DFT results

We ran ωB97M-V/SMD//B3LYP-D4 on the intermediate in the aqueous cleavage of the Si-O bond of Si(OH)2-O in the ring Si(OH)2O(SiH2O)3 (a cluster model of SiO2) by OH⁻ with N(CH3)4⁺ (3 further explicit waters, etchant at 1 mol/L, its parts already together, associative path; at this point: adduct) and found that its Si-O Wiberg bond order (bond to the leaving group) is 0.64, its intrinsic atomic orbital charge on the central Si is 1.85 e and its intrinsic atomic orbital charge on the leaving O is -1.01 e.
When the first transition state in the aqueous cleavage of the Si-O bond of Si(OSiH3)(OH)F-OSiH3 (a cluster model of SiO2) by HO2⁻ (keeping its O-O bond) (3 further explicit waters, etchant at 1 mol/L, associative path; at this point: Si-O forms) is calculated with ωB97M-V/SMD//B3LYP-D4, the Si-O Wiberg bond order (bond to the leaving group) is 0.71, the intrinsic atomic orbital charge on the central Si is 1.96 e, the intrinsic atomic orbital charge on the leaving O is -1.02 e and the Si-O Wiberg bond order (forming bond) is 0.17.
We ran ωB97M-V/SMD//B3LYP-D4 on the second intermediate in the aqueous cleavage of the Si-O bond of Si(C6H5)(OH)2-OSiH3 (a cluster model of a low-k film or a silane's monolayer) by HF2⁻ (3 further explicit waters, etchant at 1 mol/L, associative path; at this point: adduct) and found that its Si-O Wiberg bond order (bond to the leaving group) is 0.39, its intrinsic atomic orbital charge on the central Si is 1.82 e, its intrinsic atomic orbital charge on the leaving O is -0.88 e and its Si-F Wiberg bond order (new bond) is 0.50.
We ran ωB97M-V/SMD//B3LYP-D4 on the 1st intermediate of aq. Si-O cleavage by HF (SiF3-OSiH3, cluster model for SiO2) (1 further explicit water, etchant at 1 mol/L, associative path; at this point: adduct) and found that its Si-O Wiberg bond order (bond to the leaving group) is 0.61, its intrinsic atomic orbital charge on the central Si is 2.06 e and its intrinsic atomic orbital charge on the leaving O is -0.96 e.
When TS3 for Si–O bond cleavage in Si(OH)F2-OSi(OH)3 (SiO2 cluster model) by aqueous H2F3⁻ (3 further explicit waters, etchant at 1 mol/L, associative path; at this point: Si-F forms and H transfer) is calculated with ωB97M-V/SMD//B3LYP-D4, the Si-O Wiberg bond order (bond to the leaving group) is 0.67, the intrinsic atomic orbital charge on the central Si is 2.02 e, the intrinsic atomic orbital charge on the leaving O is -1.03 e and the Si-F Wiberg bond order (forming bond) is 0.08.
When IM2 in H2O-driven scission of the Si–O bond of the SiO2 model cluster Si(OH)2F–OSi(OH)3 in water (2 further explicit waters, in pure water, associative path; at this point: adduct) is calculated with ωB97M-V/SMD//B3LYP-D4, the Si-O Wiberg bond order (bond to the leaving group) is 0.55, the intrinsic atomic orbital charge on the central Si is 1.92 e and the intrinsic atomic orbital charge on the leaving O is -1.04 e.
We ran ωB97M-V/SMD//B3LYP-D4 on intermediate 2 of the aqueous Si(OSiH3)F2-OSiH3 + H3PO4 reaction (Si-O bond breaking, cluster model of SiO2) (6 further explicit waters, etchant at 1 mol/L, associative path; at this point: adduct) and found that its Si-O Wiberg bond order (bond to the leaving group) is 0.35, its intrinsic atomic orbital charge on the central Si is 1.99 e and its intrinsic atomic orbital charge on the leaving O is -0.84 e.
We ran ωB97M-V/SMD//B3LYP-D4 on the first transition state in the aqueous cleavage of the Si-O bond of Si(OSiH3)2(O⁻)-OSiH3 (a cluster model of SiO2 in an alkali) by HF (3 further explicit waters, etchant at 1 mol/L, associative path; at this point: Si-F forms) and found that its Si-O Wiberg bond order (bond to the leaving group) is 0.70, its intrinsic atomic orbital charge on the central Si is 1.90 e, its intrinsic atomic orbital charge on the leaving O is -1.01 e and its Si-F Wiberg bond order (forming bond) is 0.18.